Relaxed structures from a DFT study of C on In's site at the In core of the 30° Shockley partial in InP (F-43m)

They can include metastable forms and reference structures, such as a clean host or a free molecule. Learned potentials proposed many of the starting structures, and made any amorphous part.

The defect in the dipole's cell (CIn287P288, charge +3), relaxed in r2SCAN:
576
Lattice="22.3452 -20.4671 0.9988 21.172 20.4671 -0.9253 0 0 16.707" pbc="T T T"
P 13.006 9.793 -0.406
P 27.515 9.788 -0.257
In 15.429 10.645 -0.285
In 29.919 10.626 -0.347
P 15.46 13.219 -0.27
P 17.894 6.396 -0.229
P 25.14 6.381 -0.194
In 20.311 7.235 -0.193
In 27.535 7.242 -0.248
P 20.283 9.791 -0.213
In 22.697 10.635 -0.206
P 22.698 13.191 -0.171
In 25.106 14.04 -0.203
In 17.89 14.053 -0.187
In 25.204 3.831 -0.128
P 17.95 16.616 -0.105
P 25.126 16.594 -0.122
In 20.381 17.476 -0.073
In 15.867 0.444 0.038
In 22.967 0.42 0.032
P 13.528 -0.479 0.142
P 27.92 -0.416 0.077
In 30.312 0.508 0.051
In 20.713 -2.979 0.175
In 13.555 -3.034 0.294
In 28.022 -2.97 0.269
P 30.519 -7.224 0.397
P 32.911 -3.746 0.385
In 11.182 -6.567 0.483
In 32.931 -6.346 0.498
P 11.232 -4.053 0.494
P 8.747 -7.3 0.616
In 6.348 -3.013 0.734
In 35.256 -2.814 0.889
P 6.382 -0.448 0.868
In 4.048 0.468 0.985
P 42.893 -0.428 1.076
In 40.501 0.444 1.123
P 4.404 3.002 1.241
In 6.859 3.832 1.304
P 6.921 6.39 1.421
P 35.097 -0.144 1.506
P 9.971 -0.638 1.631
In 35.867 3.771 1.569
P 35.923 6.337 1.571
In 9.36 7.202 1.619
P 11.892 2.922 1.718
In 31.149 7.272 1.698
P 31.143 9.811 1.726
In 11.796 10.665 1.664
P 33.52 2.603 1.836
In 14.303 3.827 1.845
P 14.244 6.387 1.764
P 28.756 6.41 1.833
In 16.666 7.238 1.848
P 16.65 9.801 1.812
In 26.308 10.638 1.84
In 28.785 3.867 1.904
P 21.523 6.384 1.905
In 23.93 7.234 1.896
P 23.903 9.788 1.882
In 19.072 10.641 1.873
P 19.088 13.203 1.905
P 26.305 13.19 1.873
In 21.506 14.051 1.925
P 19.186 2.982 1.957
P 26.415 2.976 1.965
In 21.594 3.83 1.974
P 21.558 16.61 2.011
In 23.973 17.473 1.991
P 24.206 -0.436 2.124
P 31.852 -0.128 2.094
In 12.244 0.409 2.144
In 19.365 0.433 2.14
In 26.596 0.429 2.098
In 21.942 -16.603 2.239
P 16.963 -0.422 2.188
P 19.524 -17.472 2.286
P 22.011 -14.046 2.332
In 24.432 -13.191 2.34
In 21.997 -6.391 2.343
P 21.941 -3.834 2.268
In 17.111 -2.975 2.301
In 24.352 -2.989 2.28
C 33.537 0.742 2.26
In 17.166 -13.232 2.401
P 17.187 -10.672 2.426
P 24.464 -10.627 2.373
In 19.6 -9.803 2.376
In 26.887 -9.771 2.42
P 19.585 -7.245 2.359
P 26.906 -7.195 2.391
In 14.759 -6.4 2.447
P 14.717 -3.845 2.409
P 29.347 -3.715 2.377
In 31.782 -2.793 2.45
In 29.331 -6.319 2.467
In 9.964 -3.103 2.475
P 31.728 -10.683 2.563
In 12.379 -9.814 2.564
P 12.363 -7.27 2.607
P 34.165 -7.215 2.598
In 7.539 -6.444 2.713
In 36.587 -6.364 2.788
P 7.561 -3.892 2.774
In 7.814 0.427 2.801
P 36.636 -3.774 2.855
In 39.1 -2.992 2.984
P 2.943 -0.433 3.088
In 0.554 0.444 3.135
P 39.279 -0.434 3.18
In 36.917 0.455 3.298
P 8.131 2.927 3.377
P 37.138 2.994 3.602
In 10.591 3.722 3.746
P 10.584 6.309 3.729
In 34.775 7.273 3.655
In 32.353 3.915 3.772
P 32.369 6.439 3.758
In 13 7.211 3.834
P 13.006 9.791 3.771
In 29.932 10.647 3.828
P 17.885 6.385 3.95
In 27.544 7.257 3.925
P 27.525 9.804 3.92
In 15.426 10.652 3.886
P 15.445 13.228 3.892
P 15.528 2.974 3.971
P 29.994 3.015 3.984
In 17.952 3.826 4.028
In 25.208 3.838 4.047
P 25.149 6.39 3.984
In 20.303 7.233 3.987
P 20.283 9.792 3.965
In 22.697 10.643 3.973
P 22.711 13.203 4.007
In 17.878 14.051 3.992
In 25.122 14.059 3.975
In 30.215 0.473 4.11
P 22.817 2.977 4.072
P 17.932 16.615 4.081
P 25.183 16.619 4.055
In 20.362 17.469 4.107
P 20.608 -0.428 4.217
P 27.844 -0.427 4.183
In 15.669 0.429 4.238
In 23.002 0.428 4.206
P 23.123 -17.469 4.325
In 25.551 -16.608 4.334
In 18.359 -16.59 4.389
P 25.628 -14.05 4.431
In 20.811 -13.186 4.424
P 23.227 -7.226 4.436
In 18.386 -6.388 4.449
P 18.33 -3.834 4.382
P 25.599 -3.825 4.381
In 20.731 -2.981 4.351
In 28.013 -2.976 4.426
P 13.228 -0.433 4.369
P 18.397 -14.043 4.471
In 28.054 -13.206 4.499
P 20.822 -10.632 4.461
P 28.093 -10.639 4.518
In 16.007 -9.795 4.522
In 23.24 -9.784 4.455
P 15.983 -7.247 4.517
In 25.646 -6.386 4.464
In 13.48 -2.983 4.475
P 13.605 -10.661 4.616
In 30.518 -9.797 4.628
P 30.539 -7.213 4.57
P 33.022 -3.74 4.557
In 11.118 -6.356 4.669
In 32.955 -6.338 4.66
P 11.061 -3.767 4.687
P 8.741 -7.269 4.794
In 6.432 -3.003 4.904
In 33.627 0.67 4.918
In 35.472 -3.009 4.996
P 6.716 -0.441 4.995
In 4.269 0.428 5.13
P 42.843 -0.436 5.264
In 40.46 0.443 5.316
P 35.791 -0.481 5.374
P 4.436 2.982 5.407
In 6.879 3.813 5.462
P 6.929 6.379 5.583
In 35.962 3.951 5.661
P 35.985 6.478 5.736
P 33.594 3.06 5.8
In 9.361 7.201 5.785
In 11.792 10.662 5.84
P 11.841 2.887 5.927
P 14.229 6.363 5.946
In 31.157 7.261 5.873
P 31.146 9.804 5.899
In 14.274 3.796 6.035
P 28.76 6.412 6.008
In 16.653 7.228 6.023
P 16.642 9.795 5.986
In 26.306 10.634 6.017
P 19.19 2.984 6.131
P 26.416 2.976 6.143
In 21.597 3.833 6.148
In 28.782 3.87 6.056
P 21.524 6.387 6.081
In 23.931 7.234 6.072
P 23.9 9.788 6.059
In 19.066 10.637 6.05
P 19.084 13.2 6.079
P 26.298 13.184 6.057
In 21.504 14.051 6.1
P 31.57 -0.357 6.162
P 21.559 16.612 6.183
In 23.976 17.481 6.153
P 16.981 -0.43 6.286
P 24.22 -0.43 6.308
In 19.375 0.434 6.275
In 26.617 0.431 6.272
In 21.935 -16.604 6.422
P 19.519 -17.474 6.465
P 22.003 -14.049 6.507
In 24.421 -13.192 6.517
P 24.451 -10.633 6.547
P 19.596 -7.222 6.542
In 22.009 -6.38 6.521
P 14.718 -3.853 6.534
P 21.949 -3.824 6.451
P 29.282 -3.806 6.534
In 17.11 -2.981 6.456
In 24.36 -2.983 6.455
In 17.225 -13.163 6.572
P 17.213 -10.618 6.609
In 19.625 -9.774 6.556
In 26.874 -9.793 6.598
P 26.877 -7.227 6.564
In 14.765 -6.406 6.602
In 29.298 -6.38 6.64
In 31.696 -2.91 6.555
In 12.106 0.402 6.566
P 31.726 -10.685 6.734
In 12.38 -9.818 6.694
P 12.367 -7.275 6.694
P 34.163 -7.221 6.777
In 7.533 -6.457 6.904
In 9.928 -3.102 6.917
In 36.599 -6.421 6.997
P 7.528 -3.91 6.996
P 36.664 -3.853 7.095
In 39.098 -2.995 7.186
P 2.97 -0.422 7.185
In 7.668 0.44 7.231
In 0.573 0.442 7.266
P 39.276 -0.433 7.41
In 36.92 0.505 7.473
P 8.082 2.961 7.58
P 9.927 -0.629 7.742
P 37.101 3.035 7.733
In 34.777 7.318 7.831
In 10.556 3.739 7.942
In 32.36 3.9 7.897
P 10.57 6.321 7.907
P 32.384 6.437 7.947
P 13.003 9.789 7.948
In 12.992 7.211 8.011
In 29.923 10.623 8.004
P 15.558 2.98 8.146
P 30.011 3.009 8.136
P 17.891 6.403 8.128
In 27.542 7.244 8.103
P 20.279 9.796 8.145
P 27.518 9.789 8.097
In 15.43 10.631 8.074
P 15.459 13.2 8.096
In 30.228 0.476 8.221
P 22.811 2.973 8.249
In 17.967 3.848 8.202
In 25.203 3.831 8.224
P 25.146 6.382 8.161
In 20.309 7.239 8.165
In 22.694 10.638 8.152
P 22.692 13.195 8.188
In 17.885 14.047 8.174
In 25.102 14.042 8.155
P 25.12 16.596 8.238
P 17.95 16.612 8.269
In 20.38 17.474 8.291
P 20.568 -0.421 8.396
P 27.859 -0.438 8.366
In 15.868 0.446 8.394
In 22.974 0.422 8.379
P 23.13 -17.473 8.498
In 25.56 -16.616 8.498
In 20.717 -2.974 8.525
P 13.527 -0.477 8.497
In 18.35 -16.594 8.563
P 25.628 -14.058 8.598
P 18.402 -14.043 8.647
In 20.816 -13.189 8.605
P 20.826 -10.634 8.638
In 23.242 -9.788 8.636
P 23.226 -7.23 8.614
In 18.376 -6.375 8.627
In 25.643 -6.392 8.64
P 18.31 -3.82 8.56
P 25.596 -3.831 8.558
In 13.556 -3.033 8.647
In 28.012 -2.994 8.592
In 28.059 -13.226 8.668
P 28.089 -10.658 8.692
In 15.998 -9.774 8.701
P 15.966 -7.224 8.698
P 30.527 -7.234 8.747
P 32.966 -3.75 8.716
P 13.583 -10.608 8.797
In 30.515 -9.816 8.806
In 11.184 -6.566 8.836
In 32.942 -6.35 8.836
P 11.233 -4.052 8.847
P 8.75 -7.303 8.969
In 6.345 -3.015 9.094
In 35.41 -3.02 9.164
P 6.374 -0.449 9.229
In 4.035 0.464 9.348
P 42.906 -0.431 9.444
P 35.712 -0.454 9.535
In 40.517 0.44 9.502
P 4.396 2.998 9.6
In 6.853 3.827 9.66
In 35.982 3.951 9.84
P 6.915 6.385 9.776
In 33.551 0.675 9.946
P 35.984 6.476 9.902
P 9.97 -0.64 9.987
P 33.564 3.156 10.034
In 9.355 7.195 9.972
In 11.789 10.657 10.018
P 11.89 2.921 10.072
P 14.241 6.387 10.119
In 31.16 7.269 10.053
P 31.149 9.809 10.082
In 14.301 3.828 10.2
In 28.796 3.858 10.227
P 28.769 6.402 10.182
In 16.663 7.241 10.208
P 16.644 9.805 10.182
P 23.907 9.786 10.235
In 19.067 10.644 10.233
In 26.314 10.636 10.195
P 26.308 13.187 10.227
P 19.189 2.983 10.311
P 26.426 2.971 10.313
In 21.598 3.829 10.33
P 21.528 6.384 10.259
In 23.936 7.231 10.252
P 19.079 13.207 10.271
In 21.499 14.053 10.286
P 31.383 -0.433 10.425
In 26.604 0.424 10.437
P 21.547 16.614 10.382
In 23.965 17.474 10.353
P 16.971 -0.419 10.542
P 24.212 -0.436 10.472
In 12.242 0.409 10.499
In 19.375 0.434 10.495
P 19.517 -17.474 10.641
In 21.937 -16.612 10.598
P 21.943 -3.827 10.619
In 24.353 -2.989 10.627
P 22.005 -14.056 10.687
In 17.227 -13.163 10.744
In 24.425 -13.207 10.694
P 24.447 -10.646 10.726
In 19.624 -9.776 10.727
P 19.594 -7.224 10.711
P 26.863 -7.242 10.742
In 22.005 -6.382 10.694
P 29.252 -3.832 10.717
In 17.115 -2.972 10.655
P 17.212 -10.619 10.777
In 26.869 -9.807 10.773
In 14.762 -6.395 10.801
In 29.283 -6.404 10.816
P 14.72 -3.84 10.763
In 9.965 -3.107 10.83
In 31.675 -2.996 10.764
P 31.722 -10.692 10.917
In 12.384 -9.808 10.921
P 12.366 -7.264 10.962
P 34.155 -7.226 10.954
In 7.546 -6.455 11.072
P 7.564 -3.901 11.129
In 36.589 -6.416 11.176
In 7.813 0.426 11.156
P 36.636 -3.842 11.265
In 39.083 -3.01 11.36
P 2.926 -0.432 11.456
In 0.53 0.439 11.518
P 39.285 -0.446 11.578
In 36.944 0.487 11.653
P 8.131 2.926 11.731
P 37.098 3.024 11.916
In 34.791 7.283 12.017
In 10.591 3.722 12.1
In 32.32 3.956 12.146
P 10.581 6.31 12.084
P 32.373 6.472 12.148
P 13.001 9.793 12.129
In 12.998 7.213 12.19
In 29.947 10.623 12.198
P 15.528 2.973 12.325
P 29.992 3.007 12.33
P 17.886 6.383 12.304
P 25.161 6.382 12.337
In 20.304 7.231 12.339
In 27.558 7.249 12.279
P 20.284 9.79 12.318
P 27.532 9.796 12.274
In 22.698 10.64 12.325
In 15.42 10.657 12.262
P 15.433 13.235 12.296
In 25.124 14.057 12.328
P 22.827 2.974 12.425
In 17.953 3.824 12.382
In 25.22 3.83 12.402
P 22.713 13.2 12.359
In 17.868 14.056 12.36
P 25.186 16.617 12.408
In 30.124 0.474 12.489
P 17.907 16.622 12.468
In 20.341 17.473 12.478
P 27.784 -0.455 12.565
P 20.623 -0.426 12.574
In 15.671 0.428 12.591
In 23.023 0.425 12.568
P 23.109 -17.474 12.691
In 18.348 -16.596 12.744
In 25.541 -16.616 12.694
P 18.335 -3.83 12.737
P 25.574 -3.841 12.736
In 20.737 -2.979 12.707
P 13.23 -0.435 12.723
P 25.619 -14.059 12.789
P 18.394 -14.045 12.824
In 20.81 -13.192 12.781
P 20.817 -10.637 12.815
In 23.234 -9.793 12.811
P 23.214 -7.235 12.791
In 18.39 -6.383 12.805
In 25.631 -6.402 12.818
In 13.482 -2.986 12.83
In 27.987 -3.008 12.776
In 28.047 -13.218 12.856
P 28.083 -10.654 12.874
In 16.012 -9.786 12.879
P 15.986 -7.24 12.873
P 30.519 -7.239 12.925
P 32.962 -3.769 12.912
P 13.61 -10.651 12.976
In 30.51 -9.818 12.986
In 11.121 -6.363 13.027
In 32.937 -6.365 13.019
P 11.064 -3.774 13.042
P 8.748 -7.288 13.153
In 6.435 -3.006 13.256
P 6.718 -0.443 13.348
In 35.405 -3.017 13.356
In 4.271 0.427 13.485
P 35.683 -0.451 13.714
P 42.79 -0.43 13.652
In 40.389 0.439 13.74
P 4.438 2.981 13.763
In 6.881 3.814 13.816
P 6.929 6.379 13.94
In 35.971 3.931 14.036
In 33.515 0.653 14.127
P 35.978 6.459 14.1
In 9.362 7.203 14.142
P 33.556 3.13 14.226
In 11.792 10.67 14.199
P 11.842 2.887 14.28
P 14.229 6.363 14.299
In 31.177 7.219 14.294
P 16.646 9.791 14.346
P 31.155 9.772 14.28
In 14.274 3.796 14.388
In 28.79 3.87 14.424
P 21.527 6.382 14.431
P 28.765 6.408 14.369
In 16.654 7.225 14.379
In 23.934 7.23 14.42
P 23.903 9.783 14.409
In 19.069 10.635 14.403
In 26.308 10.63 14.367
P 19.09 13.197 14.433
P 26.301 13.18 14.407
P 19.194 2.98 14.482
P 26.426 2.969 14.502
In 21.601 3.828 14.5
In 21.508 14.049 14.451
P 21.564 16.609 14.533
In 23.979 17.481 14.503
P 16.983 -0.433 14.639
P 31.357 -0.441 14.607
In 19.379 0.43 14.628
P 24.234 -0.431 14.684
In 26.637 0.425 14.683
P 19.485 -17.478 14.836
In 21.912 -16.612 14.785
P 21.949 -3.826 14.81
In 17.11 -2.985 14.812
In 24.361 -2.985 14.819
P 21.988 -14.056 14.869
In 17.218 -13.171 14.927
In 24.41 -13.2 14.875
P 24.44 -10.642 14.904
In 19.621 -9.78 14.911
P 19.594 -7.226 14.899
P 26.857 -7.242 14.921
In 22.007 -6.383 14.88
P 14.718 -3.858 14.89
P 29.23 -3.836 14.896
In 31.643 -2.997 14.936
In 12.108 0.402 14.918
P 17.209 -10.626 14.965
In 26.863 -9.806 14.953
In 14.764 -6.412 14.961
In 29.276 -6.406 14.993
P 31.725 -10.683 15.095
In 12.382 -9.833 15.063
P 12.367 -7.288 15.055
P 34.152 -7.21 15.142
In 7.535 -6.46 15.255
P 7.532 -3.913 15.347
In 9.93 -3.104 15.269
In 36.566 -6.347 15.381
P 36.568 -3.749 15.522
P 2.97 -0.423 15.536
In 39.036 -2.976 15.558
In 0.574 0.441 15.618
In 7.675 0.442 15.58
P 39.097 -0.41 15.828
P 8.088 2.963 15.932
In 36.671 0.496 16.001
P 9.93 -0.63 16.093
P 37.055 3.016 16.132
In 34.765 7.267 16.215
In 10.56 3.742 16.296
P 10.574 6.324 16.261
In 32.393 3.75 16.444
P 32.397 6.324 16.371
In 12.996 7.214 16.365
P 15.558 2.978 16.498
P 29.987 3.015 16.515
P 22.811 2.971 16.602
In 17.969 3.843 16.553
P 23.131 -17.473 16.849
In 25.56 -16.612 16.849
P 20.563 -0.426 16.752
In 18.317 -16.606 16.94
P 18.307 -3.83 16.916
P 25.607 -3.822 16.922
P 18.379 -14.056 17.008
P 25.628 -14.054 16.953
In 20.798 -13.196 16.966
In 28.059 -13.222 17.024
P 28.089 -10.652 17.048
P 20.819 -10.641 16.995
In 23.237 -9.789 16.994
P 23.229 -7.229 16.972
In 18.37 -6.386 16.984
In 25.647 -6.384 17.003
In 15.989 -9.797 17.061
P 15.961 -7.243 17.055
P 13.579 -10.651 17.16
In 30.512 -9.808 17.166
